compound	system	functional	remark	d(N–O) in the adsorbate [Å]
Co(CO)3(NO) adsorbed on Si-terminated CoSi2(111) precovered with 5.4 N per nm²	1.12 nm² cell	rev-vdW-DF2	the surface itself rearranges; the layer rearranges into a higher form than its reference, and a lower one may exist; the layer has a lower arrangement that the search missed; may include a further rebuilding of the surface; the layer is metastable	1.49